First-principles data

Calculations on KBeInF4 (P21/m) with r²SCAN+rVV10 yield a shortest Be–F distance of 1.53 Å, a shortest In–F distance of 2.39 Å and a shortest K–F distance of 2.60 Å.